Computed values

tetragonal Cu₂HgSiSe₄ (space group I4̄, tetragonal) by PBE+D3 → volume 23.1 Å³ per atom